According to r2SCAN meta-GGA, a neutral O vacancy in Ag2ZnSiO4 (I-4) (O-rich) has a formation energy without structural relaxation of 4.70 eV and a variation of the total magnetic moment of 0.0 μ_B.
According to r2SCAN meta-GGA, a neutral Y vacancy (Vac_Y) in YVB4 (Pbam) (Y-rich) has a formation energy without structural relaxation of 6.19 eV and a variation of the total magnetic moment of 0.0 μ_B.
At the r2SCAN meta-GGA level, a neutral La vacancy (V_La) in LaHo3S6 (P21/m) (La-rich) shows a formation energy without structural relaxation of 9.97 eV.
According to r2SCAN meta-GGA, a neutral Al vacancy in theta-CuAl2 (I4/mcm) (Al-rich) has a formation energy without structural relaxation of 1.43 eV and a variation of the total magnetic moment of 0.0 μ_B.